Calculated properties

| Formula | Space group | Method | Complexity factor of the holes in HSE06 | Hole mass in HSE06, in the lightest direction [mₑ] | Hole mass in HSE06, in the heaviest direction [mₑ] | Least vertical distance from the holes' band to the next, near its edge, in HSE06 [eV] | Assured complexity factor of the holes in HSE06 | Assured density-of-states mass of the holes in HSE06 [mₑ] |
|---|---|---|---|---|---|---|---|---|
| Cd4ZnS5 | R3m | HSE06 hybrid DFT | 1.1 | 0.83 | 3.77 | 0.04 | 1.1 | 1.20 |
| Sr₂AuTaO₆ | P2₁/m | HSE06 hybrid DFT | 2.1 | 4.65 | 9.16 | 0.01 | 0.3 | 2.24 |
| MgCdSi2P4 | I-4 | HSE06 hybrid DFT | 1.0 | 0.47 | 0.65 | 0.16 | 1.0 | 0.55 |
| thortveitite (Sc2Si2O7) | C2/m | HSE06 hybrid DFT | 2.0 | 1.82 | 6.61 | 0.04 | 1.1 | 3.42 |
| chalcopyrite CdSnAs₂ | I4̄2d | HSE06 hybrid DFT | 0.7 | 0.25 | 0.43 | 0.05 | 0.7 | 0.29 |
| ordered In₂Se₀.₅S₂.₅ | Pmmn | HSE06 hybrid DFT | 2.6 | 0.37 | 3.99 | 0.09 | 2.6 | 1.69 |
| Ga₂SbSe₄ | P4/nnc | HSE06 hybrid DFT | 1.4 | 1.44 | 3.07 | 0.00 | 1.4 | 2.16 |
| NaAlS₂ | I4̄2d | HSE06 hybrid DFT | 1.2 | 0.92 | 1.78 | 0.10 | 1.0 | 1.05 |
| Sb8Se3S9 | P-1 | HSE06 hybrid DFT | 2.5 | 0.71 | 2.73 | 0.03 | 2.1 | 1.59 |
| ordered In₀.₇₅Ga₀.₂₅N | Cm | HSE06 hybrid DFT | 1.1 | 0.71 | 2.16 | 0.02 | 1.1 | 1.30 |
| ordered InAs₀.₂₅P₀.₇₅ | Amm2 | HSE06 hybrid DFT | 1.3 | 0.33 | 0.68 | 0.03 | 1.3 | 0.54 |
| ordered Mg₀.₂₅Zn₀.₇₅Se | I4̄2m | HSE06 hybrid DFT | 1.9 | 0.78 | 0.78 | 0.00 | 1.9 | 1.20 |
| Ca₂AuTaO₆ | P2₁/m | HSE06 hybrid DFT | 1.0 | 1.90 | 5.92 | 0.00 | 0.8 | 1.94 |
| MgCd₂S₃ | Cmc2₁ | HSE06 hybrid DFT | 1.3 | 1.46 | 1.59 | 0.01 | 1.3 | 1.80 |
| Ag₂BeSnS₄ | I4̄ | HSE06 hybrid DFT | 2.0 | 1.04 | 1.25 | 0.17 | 1.6 | 1.49 |
| α-GaGeTe | - | HSE06 hybrid DFT | 1.4 | 0.10 | 0.57 | 0.57 | 1.4 | 0.28 |